DFT results

* rhombohedral Zn2Zr3La2 (space group R3m), (11-20) surface, 5.1 Å thick film: vdW-DF-cx (remark: doubtful: it includes the strain energy of another functional's geometry) surface energy 1.5 J/m2